## NbTa2CN2 in Pm, monoclinic
PBEsol results
formation energy from the elements: -0.99 eV/atom

## Fe3VTa2 in R-3m, rhombohedral
r2SCAN-L results
remark: doubtful: it includes the strain energy of another functional's geometry
formation energy from the elements: -0.19 eV/atom

## TlNaS in P3m1, trigonal
r2SCAN results
formation energy from the elements: -0.81 eV/atom

## Ir2WSi2 in P-3m1, trigonal
PBEsol results
formation energy from the elements: -0.24 eV/atom

## Al2Au2SeS3 in Pm, monoclinic
r2SCAN+rVV10+SOC results
formation energy from the elements: -0.77 eV/atom

## sodium yttrium sulfide (NaYS2) in R-3m, rhombohedral
r2SCAN results
formation energy from the elements: -2.17 eV/atom

## Al2GaInN4 in Cm, monoclinic
r2SCAN results
formation energy from the elements: -0.96 eV/atom

## PbNi2Ta in Fm-3m, cubic
LDA results
formation energy from the elements: 0.11 eV/atom

## AgCu2Ba3O6 in C2/m, monoclinic
MACE-MPA-0 (machine-learned potential) results
formation energy from the elements: -1.66 eV/atom

## BiMnSbO6 in P312, trigonal
rMS-RPBEl results
formation energy from the elements: -1.04 eV/atom

## stannous sulfide (SnS) in P3m1, trigonal
LDA results
remark: doubtful: it relaxed to a cell whose proportions differ from the given one's by over 8%
formation energy from the elements: -0.44 eV/atom
experiment: SnS (Pnma): formation enthalpy = -24 kcal/mol (298 K)

## lanthanum sulfofluoride (LaSF) in R-3m, rhombohedral
PBEsol results
formation energy from the elements: -3.03 eV/atom

## In2La in Fd-3m, cubic
HSE06 results
formation energy from the elements: -0.62 eV/atom

## Cu2Ge in Fm-3m
LDA results
formation energy from the elements: 0.14 eV/atom

## AlRu2Mo in P4/mmm, tetragonal
RPA@r2SCAN results
formation energy from the elements: -0.36 eV/atom

## germanium(II) telluride (GeTe) in Cmcm, orthorhombic
LDA results
remark: doubtful: it includes the strain energy of another functional's geometry
formation energy from the elements: 0.04 eV/atom
experiment: GeTe (R3m): formation enthalpy = -7.8 kcal/mol (298 K)